Calculations on Ti₂MoNbSi₄ (No. 25) with PBEsol yield a volume of 14.6 Å³ per atom.
With MACE-MPA-0 (machine-learned potential), we obtain for La2Y2Lu2O9 (P3m1) a lowest optical phonon at the zone centre (negative if imaginary) of 42.25 cm⁻¹.
With PBE0@PBE, we obtain for ordered Ge₀.₂₅Si₀.₇₅O₂ (No. 143) (-1.2% biaxial strain in the (0001) plane) a computed smallest direct gap of 7.514 eV.
Calculations on MoHfC₂ (No. 123) with PET-MAD-S 1.6 (machine-learned potential) (remark: without LO-TO splitting) yield a highest zone-center phonon frequency of 625 cm⁻¹.
With LDA, we obtain for Ge3Si11 (R3m) (remark: doubtful: the gap is so narrow that the bands may be inverted) a mean electron effective mass of 0.27 electron masses.
Calculations on Mn6PtNi5 (P2/m) with PET-OMat-S (machine-learned potential) (remark: without LO-TO splitting) yield a highest zone-center phonon frequency of 263 cm⁻¹.
With GFN1-xTB (tight binding), we obtain for NbW3S2Se6 (P3m1) (+3.6% biaxial strain in the (0001) plane, other dimensions held) a density of states within about 0.4 eV of the Fermi level of 0.321 states/eV per atom, an energy relative to the unstrained cell of 26.12 meV/atom and a mean in-plane stress, positive in tension of 6.033 GPa.
Calculations on Al₂Y₅LaO₁₂ (No. 8) (+2.25% shear strain between [001] and [010]) with r2SCAN yield a mean distance to the nearest neighbour of 1.993 Å, a shortest distance from Al to its first shell of neighbours of 1.760 Å and a longest distance from Al to its first shell of neighbours of 1.781 Å.